Calculated properties

## ordered Cd<sub>0.75</sub>Zn<sub>0.25</sub>Se<sub>0.75</sub>Te<sub>0.25</sub> [Cm, monoclinic]
HSE06 results
minimum first-shell distance around Se: 2.493 angstrom
longest center-to-vertex distance in the Se coordination polyhedron: 2.702 angstrom

## ZrSeTe [C2/m, monoclinic]
r2SCAN+rVV10 results
minimum first-shell distance around Se: 2.679 angstrom
longest center-to-vertex distance in the Se coordination polyhedron: 2.688 angstrom